First-principles data

An O atom (bonded to 2 In and 1 Ga; 3.39 Å from the defect) at an O vacancy (charge 0; the missing O was bonded to 1 In and 2 Ga; nearest metals Ga at 1.5 Å, In at 1.9 Å, Ga at 2.2 Å, Ga at 3.4 Å and Ga at 3.5 Å) in amorphous In-Ga-Zn-O (In:Ga:Zn = 3:2:1) was studied in r²SCAN (remark: not checked against measurements; a learned potential made the glass; with the core hole its sign may differ), where its initial-state O 1s core-level binding energy shift relative to the O average in the defect-free film equals 0.07 eV and its O 1s binding energy shift in the initial-state approximation, relative to the same atom without the defect equals 0.02 eV.